an InAuZrTe₃(010) slab [P2₁/m, no. 11] (film 8.1 angstroms in thickness) was studied in HSE06, where its electron affinity equals 4.22 eV. Within vdW-DF3-opt2, the (010) surface of YTaN2O [Pmc21] (12.2 Å film) is found to have an electron affinity of 3.17 eV. Within HSE06, the (100) surface of α-V2O5 [Pmmn] (3.5 Å film) is found to have an electron affinity of 4.62 eV. Experiment gives V2O5 (Pmmn) an electron affinity of 6.46 eV. Within HSE06, the (010) surface of MgBe2Se3 [Cc] (17.3 Å film) is found to have an electron affinity of 2.78 eV. Within r²SCAN+D3(BJ), a nanosheet of InSiTe₃ [P-31m, no. 162] (number of layers: 3) is found to have an electron affinity of 4.57 eV. Within HSE06, a thin film exposing the (110) face of zirconium(IV) oxide (t ≈ 7 Å, outermost O atoms replaced with Se) is found to have an electron affinity of 4.54 eV. Within PBEsol, a MgIn₂Po₄(101) slab [I-42m, no. 121] (film 5.7 angstroms in thickness) is found to have an electron affinity of 4.23 eV. a Cr₂InCl₆(11-20) slab [P-31m, no. 162] (film 12.4 angstroms in thickness) was studied in LDA, where its electron affinity equals 5.60 eV. Within HSE06, an ordered Cs₀.₅Rb₀.₅BiS₂(100) slab [C2, no. 5] (film 11.8 angstroms in thickness) is found to have an electron affinity of 2.77 eV. a BeZn₃S₄(100) slab [I-42m, no. 121] (film 13.1 angstroms in thickness) was studied in PBEsol, where its electron affinity equals 5.01 eV. a MgPbSnS₃(11-20) slab [P3m1, no. 156] (film 4.0 angstroms in thickness) was studied in HISS, where its electron affinity equals 2.47 eV. a CdHg₂Te₃(100) slab [I-4m2, no. 119] (film 4.6 angstroms in thickness) was studied in PBEsol, where its electron affinity equals 3.72 eV.